Calculations on (cyclopentadienyl)tris(dimethylamido)zirconium adsorbed on a full inhibitor layer of (dimethylamino)trimethylsilane (bound by SiMe3(NMe2) → SiC5H14N* + ½ H2; 2.0 per nm²), less one molecule per cell, on bare W(110) (1.48 nm² cell) with r2SCAN+rVV10 (remark: not checked against measurements) yield an E_ads of the molecule (negative = bound) of -2.16 eV.

Calculations on (cyclopentadienyl)tris(dimethylamido)hafnium adsorbed on a full inhibitor layer of (dimethylamino)dimethyl(octyl)silane (bound by SiMe2(nOct)(NMe2) → SiC12H28N* + ½ H2; 1.9 per nm²), less one molecule per cell, on clean (0001) surface of ruthenium (A = 1.57 nm² per cell) with r2SCAN+rVV10 (remark: not checked against measurements; a better pose may have been missed; the inhibitors move aside, over an unknown barrier; the reference layer relaxed to a lower form) yield an E_ads of the molecule (negative = bound) of -1.33 eV.

With HSE06-D3(BJ)//r2SCAN+rVV10, we obtain for ZrCl4 adsorbed on a full inhibitor layer of (dimethylamino)trimethylsilane (bound by SiMe3(NMe2) + H* → SiC3H9* + C2H7N; 2.5 per nm²), less one molecule per cell, on a-HfO2 (6.7 OH/nm²) (A = 1.19 nm² per cell) (remark: not checked against measurements; one patch of a glass that a learned potential made) an E_ads of the molecule (negative = bound) of -2.46 eV.

Calculations on tetrakis(dimethylamido)hafnium adsorbed on a full inhibitor layer of aniline (bound by aniline → C6H6N* + H*; 2.7 per nm²), less one molecule per cell, on bare amorphous Al2O3 (1.11 nm² cell) with optB88-vdW//r2SCAN+rVV10 (remark: not checked against measurements; one patch of a glass that a learned potential made) yield an E_ads of the molecule (negative = bound) of -1.66 eV.

Calculations on diethylzinc adsorbed on a full inhibitor layer of aniline (bound by aniline → C6H6N* + ½ H2; 4.5 per nm²), less one molecule per cell, on bare TiN(100) (1.78 nm² cell) with r2SCAN+rVV10 (remark: not checked against measurements; its electronic state is in doubt) yield an E_ads of the molecule (negative = bound) of -1.01 eV.

With rev-vdW-DF2//r2SCAN+rVV10, we obtain for MoCl5 adsorbed on a full inhibitor layer of ethanol (bound by EtOH + OH* → C2H5O* + H2O; 3.4 per nm²), less one molecule per cell, on W native oxide, modeled as a-WO3 with 4.1 OH/nm² (A = 1.46 nm² per cell) (remark: not checked against measurements; one patch of a glass that a learned potential made) an E_ads of the molecule (negative = bound) of -0.86 eV.

Calculations on H2O adsorbed on a full inhibitor layer of 1,2,4-triazole (bound by triazole + NH2* → C2H2N3* + NH3; 3.4 per nm²) on amorphous Si3N4 with 4.3 NH2 and 4.3 NH per nm² (1.16 nm² cell) with rev-vdW-DF2//r2SCAN+rVV10 (remark: r2SCAN+rVV10 missed its lab check on layers' densities and losses; one patch of a glass that a learned potential made; the slab has a lower form) yield an E_ads of the molecule (negative = bound) of -0.71 eV.

Calculations on dicobalt hexacarbonyl tert-butylacetylene adsorbed on clean (111) surface of copper (A = 1.48 nm² per cell) with r2SCAN+rVV10 (remark: a lower, reacted state exists; the adsorbed molecule has a nearly broken bond) yield an E_ads of the molecule (negative = bound) of -1.61 eV.